Calculated properties

At the hybrid DFT (HSE06) level, In on Hf's site in HfO2 (Pca21) (charge -2, spin 1/2, about C1 symmetry, nucleus: Hf with 7 O at 2.03 to 2.29 Å, 3.67 Å from the atom with the most spin) (remark: this charge is never the stable one; the electron may be partly the host's own) shows a net spin on the atom (in its Voronoi cell) of 0.014 electrons and a net d spin on the atom (in its PAW sphere) of 0.014 electrons. According to r2SCAN+rVV10//rev-vdW-DF2, the reaction TiCpCl3* + H* → TiCl3* + CpH* on Si/Ti-terminated Ti5Si3(0001) (remark: the same calculation in rev-vdW-DF2 missed its lab check; run without spin, with rev-vdW-DF2's change with spin added; the program warned about an electronic state; a much lower path may exist; DFT didn't follow the whole path) has an activation barrier from the separately adsorbed reactants of 2.83 eV. According to r2SCAN with a full core hole, an O atom (neighbours Ga at 1.80 Å (which has 4 O), Zn at 1.91 Å (4 O), Zn at 1.92 Å (5 O); 3.78 Å from the defect) at an O vacancy (charge 0; the missing O was bonded to 2 Ga and 1 Zn; nearest metals Ga at 1.0 Å, Ga at 2.0 Å, Zn at 2.4 Å, Zn at 3.1 Å and Zn at 3.6 Å) in In-Ga-Zn oxide (amorphous, 1:3:6 metal atomic ratio) (broadening of 1 eV, energy axis shifted so the ZnO peak matches experiment) (remark: not checked against measurements; a learned potential made the glass) has a peak cross-section of the O K-edge absorption (1st of 2 peaks) of 1.20 Mb and a peak cross-section of the O K-edge absorption (2nd of 2 peaks) of 0.34 Mb. At the DFT (PBEsol) level, orthorhombic Pca2_1 ZrO2 with Y and Si on 12.5% and 6.25% of the cation sites and compensating V_O on 3.12% of the O sites (zero stress, one Zr26Y4Si2O62 special quasirandom structure (SQS)) shows a mean static permittivity (at fixed strain) of 31.7, a static permittivity along the long axis a (at fixed strain) of 23.1, a static permittivity along b (at fixed strain) of 28.7 and a static permittivity along the polar axis c (at fixed strain) of 43.4. At the optB88-vdW//rev-vdW-DF2 level, the reaction HCOOH* → HCOO* + H* on Mo(321) precovered with 1.2 C6H6 per nm² (1.67 nm² cell) (remark: not checked against measurements) shows a reaction energy (each species adsorbed separately) of -1.54 eV. According to binary-encounter-Bethe (BEB) theory on G0W0 levels//ωB97X-D3(BJ), gaseous MoCp2H (name: bis(cyclopentadienyl)hydridomolybdenum) (remark: not checked against measurements) has a total electron-impact ionization cross section at 8 eV of 0.745 Å², a total electron-impact ionization cross section at 10 eV of 2.15 Å², a total electron-impact ionization cross section at 12 eV of 4.42 Å², a total electron-impact ionization cross section at 15 eV of 8.38 Å², a total electron-impact ionization cross section at 20 eV of 15.1 Å² and a total electron-impact ionization cross section at 30 eV of 24.4 Å². According to hybrid DFT (HSE06), a near-interface Si-O bond (regular, non-defective) in SiO2 on polar-face 4H-SiC, structural model 3 (0.2 Å into the amorphous SiO2 from interface 1, the Si face, (0001), of 4H-SiC against SiO2, total charge 0, reaction: Si-O + H2 → Si-H + H-O) (remark: one path at one site in one model; not checked against measurements) has an energy of the initial state relative to the neutral site alone and H2 in the gas of 0.14 eV, an energy of the transition state relative to the neutral site alone and H2 in the gas of 2.17 eV and an energy of the final state relative to the neutral site alone and H2 in the gas of 0.25 eV. At the r2SCAN on rescaled PBEsol geometries level, a free-standing 0.47 nm diameter [111] nanowire of Ni (Fm-3m) (10 atoms per repeat) (remark: this method missed its lab check on elements' work functions) shows a work function of 4.17 eV.